DFT results

compound	symmetry	functional	remark	Ta5W–Mo5W mixing energy (Cmmm endmembers as reference) [meV atom⁻¹]
Mo3Ta2W	Cmmm, no. 65	DFT-LDA	doubtful: it includes the strain energy of another functional's geometry	-144.7
Mo4TaW	Amm2, no. 38	RPA@r²SCAN	-	-83.87